{"compound": "triclinic Bi3Sb3S2Te7", "space_group": "P1, triclinic", "system": "Se-for-Te substitution (site 1 of 7), 1 in 14", "method": "SevenNet-0+D3(BJ) (machine-learned potential)", "energy of substitution [eV]": -0.4}
{"compound": "tetragonal intermetallic Sr2IrZn7", "space_group": "P-4m2, tetragonal", "system": "neutral Sr monovacancy, 30-atom cell, from the pure elements", "method": "r2SCAN+D3(BJ)+SOC", "formation enthalpy [eV]": 3.4}
{"compound": "ZrCuGeAs", "space_group": "P4/nmm", "method": "PBEsol", "DOS near E_F (about ±0.4 eV) [states/eV per atom]": 0.180}
{"compound": "tetragonal intermetallic MgZnGa6", "space_group": "P4/mmm, tetragonal", "system": "Sn-for-Ga substitution (next to 8 Ga, 2 Mg and 2 Zn), 1 in 24", "method": "r²SCAN", "DOS near E_F (about ±0.4 eV) [states/eV per atom]": 0.330}
{"compound": "tetragonal intermetallic Mg4Sc6HfZr", "space_group": "I4/mmm, tetragonal", "method": "HSE06", "S-wave velocity of the polycrystalline material [km s⁻¹]": 3.215, "Debye temperature Θ_D from the average sound velocity [K]": 369.2}
{"compound": "monoclinic intermetallic Ba8RhPtAg2", "space_group": "P2/m, monoclinic", "system": "neutral Ba monovacancy (next to 2 Ag and 1 Rh), 24-atom cell", "method": "r2SCAN+SOC", "DOS near E_F (about ±0.4 eV) [states/eV per atom]": 0.668}
{"compound": "L10 IrTa", "method": "PBEsol", "enthalpy of formation [eV/atom]": -0.6}
{"compound": "NaHgPO4", "space_group": "Cmcm", "system": "Ge substituting for P, 1 in 4", "method": "HSE06", "calculated widest band gap in the vicinity of the Fermi level [eV]": 2.126, "calculated energy separation between the highest filled and lowest empty states [eV]": 0.329, "cell spin magnetic moment [μB]": 1, "largest single-site spin moment (m_max) [μB]": 0.398}
{"compound": "monoclinic strontium silver vanadium oxide SrAgVO4", "space_group": "P21/m, monoclinic", "system": "neutral Sr monovacancy, 28-atom cell", "method": "PBEsol", "average outward movement of the atoms coordinating the defect site [Å]": 0.396, "maximum displacement of a host atom from its unrelaxed position [Å]": 1.107}
{"compound": "tetragonal intermetallic AgZn4(110) surface", "space_group": "I4/m, tetragonal", "system": "8.7 Å film", "method": "HSE06", "remark": "doubtful", "DOS near E_F (about ±0.2 eV) [states/eV per atom]": 0.232}
{"compound": "Hg2Zn3Se5", "space_group": "Cm", "system": "Te substituting for Se (site 2 of 5), 1 in 15", "method": "SCAN+rVV10", "calculated widest band gap in the vicinity of the Fermi level [eV]": 0.416, "calculated energy separation between the highest filled and lowest empty states [eV]": 0.416}
{"compound": "RaSnF6", "space_group": "R-3", "system": "(11-20) surface, 3.8 Å film", "method": "PBEsol", "surface energy per unit area [J/m²]": 0.2}
{"compound": "rhombohedral sodium yttrium thallium chloride NaYTl2Cl6(10-10) surface", "space_group": "R-3, rhombohedral", "system": "8.7 Å film", "method": "r²SCAN", "calculated bandgap [eV]": 4.0}
{"compound": "rhombohedral rubidium iridium telluride RbIrTe2(11-20) surface", "space_group": "R-3m, rhombohedral", "system": "8.2 Å film", "method": "SCAN", "valence band maximum below the vacuum level [eV]": 3.4}
{"compound": "8H-silicon carbide", "system": "O-for-C substitution (site 3 of 4), 3.12% O", "method": "PBEsol", "remark": "doubtful: the moment doesn't fit the electron count, so bands are partly filled on this k-mesh", "cell spin magnetic moment [μB]": 0.594, "largest single-site spin moment (m_max) [μB]": 0.047}
{"compound": "tetragonal intermetallic Ba4CaZn", "space_group": "P4/mmm, tetragonal", "method": "r2SCAN+rVV10", "remark": "doubtful: it includes the strain energy of another functional's geometry", "enthalpy of formation [eV/atom]": 0.0}
{"compound": "infinite-layer barium cuprate", "method": "SevenNet-0 (machine-learned potential)", "B_0 [GPa]": 94, "experimental value": "BaCuO2 (Im-3m): bulk modulus = 114 GPa"}
{"compound": "tetragonal intermetallic Zr2AgIn", "space_group": "I4/mmm, tetragonal", "system": "Mg-for-In substitution, 1 in 8", "method": "PET-OMat-S (machine-learned potential)", "energy of substitution [eV]": 0.8}
{"compound": "NiAs-type TiSe", "space_group": "P63/mmc", "system": "Mo substituting for Ti, 1 in 18", "method": "TM", "DOS near E_F (about ±0.4 eV) [states/eV per atom]": 0.689}
{"compound": "Co5NiS8", "space_group": "F-43m", "system": "Au substituting for Ni, 1 in 4", "method": "rev-vdW-DF2", "DOS near E_F (about ±0.4 eV) [states/eV per atom]": 0.638}
{"compound": "Mo4Te5Se2S", "system": "2D sheet", "method": "sX-LDA", "remark": "doubtful", "valence band maximum below the vacuum level [eV]": 5.4}
{"compound": "tetragonal silver mercury aluminum selenide AgHg2AlSe4", "space_group": "I-42m, tetragonal", "system": "Ga-for-Hg substitution, 1 in 8", "method": "SevenNet-0+D3(BJ) (machine-learned potential)", "energy of substitution [eV]": -0.9}
{"compound": "TiMoSi", "space_group": "P-62m", "system": "(10-10) surface, 11.9 Å film", "method": "r²SCAN", "surface energy per unit area [J/m²]": 2.5}
{"compound": "tetragonal intermetallic TiAg2Al(110) surface", "space_group": "P4/mmm, tetragonal", "system": "6.3 Å film", "method": "HSE06", "spin polarisation in the vicinity of the Fermi level [%]": 24.25, "largest single-site spin moment (m_max) [μB]": 1.577}